Calculated properties

DFT (r2SCAN) predicts that tetragonal Fe2Ca5N4(210) (P4/ncc) has a specific surface energy of 0.91 J/m^2. DFT (r2SCAN) gives orthorhombic Cu64O (Amm2) an average volume per atom of 11.5 Å³/atom. DFT (r2SCAN) gives ZnAl10O16 (R3m) a formation enthalpy of -3.17 eV/atom. DFT (r2SCAN) gives hexagonal Ag10CaK (P6/mmm) a ρ of 7.54 g cm⁻³, a cohesive energy E_c of 2.71 eV/atom and a total density of states (TDOS) at E_F of 0.309 per eV per atom. hybrid DFT (HSE06) gives rhombohedral GaSr2SbO6 (R-3) a calculated min. direct gap of 3.39 eV, a ρ of 6.32 g cm⁻³ and an energy relative to competing phases of 13 meV/atom. When GaSr2SbO6 (tetragonal, I4/m) is measured, the density is 6.22 g/cm³. an optimally tuned hybrid (PBE-based) predicts that monoclinic Ba3TeO6 (P2_1/c) has a short-range HFX fraction α_SR (tuned) of 25.0 % and a WF spread Ω for the orbital used to tune the hybrid of 1.72 Å². Boltzmann equation in r2SCAN+rVV10 predicts that tetragonal Ga2PtTe4 (I4/m) (temperature: 300) (remark: relaxed again to a volume 8% larger than its try's) has a direction-averaged lattice thermal conductivity κ_L at 300 K from dispersion-corrected r2SCAN of 7.1 W/(m K), a lattice thermal conductivity along the least conductive direction at 300 K (BTE, r2SCAN) of 6.35 W/(m K), a highest-to-lowest directional ratio of lattice thermal conductivity κ_l at 300 K obtained by solving the BTE with r2SCAN force constants of 1.17, an average phonon linewidth-to-frequency ratio at 300 K from the Boltzmann transport equation with r2SCAN of 0.73 % and a ratio of coherence conductivity κ_c to total lattice thermal conductivity κ_L at 300 K (BTE with the r2SCAN functional) of 0.61 %. DFT (r2SCAN) predicts that cubic Ir7Y4Ge6 (Im-3m) has a bulk elastic modulus of 171 GPa. Boltzmann equation in PET-OMat, on a structure that the potential relaxed and DFT didn't gives orthorhombic Ni3B2O6 (Pnnm) (temperature: 300) an average phonon thermal conductivity at 300 K from Boltzmann transport with an ML potential of 9.44 W/(m K), a highest principal lattice thermal conductivity at 300 K from the Peierls–Boltzmann equation with a machine-learned force field of 10.08 W/(m K), a smallest principal value of the MLIP-based BTE lattice thermal conductivity tensor at 300 K of 9.09 W/(m K), a lattice thermal conductivity anisotropy ratio κ_max/κ_min at 300 K (BTE, machine-learned potential) of 1.11, a direction-averaged LTC in the isotopically pure limit at 300 K (MLP-based phonon BTE) of 9.66 W/(m K) and an avg. phonon linewidth/frequency (300 K, BTE, ML potential) of 1.47 %. DFT (r2SCAN) gives LiVS2 (P-3m1) a modulus of elasticity in shear of 45 GPa and an E-modulus of 109 GPa. DFT (r2SCAN) gives cubic ordered Ba0.5Ca0.5Ir2 (F-43m) a site magnetic moment (max.) of 0.26 Bohr magnetons, a saturation magnetisation μ_0M_s of 0.10 T, an unsigned degree of spin polarisation at E_F of 5 % and an energy gain of the FM state over the most stable alternative spin configuration of 6 meV per magnetic atom. DFT (r2SCAN) predicts that BeAs2O6 (P42/mnm) has a formation enthalpy of -1.55 eV/atom.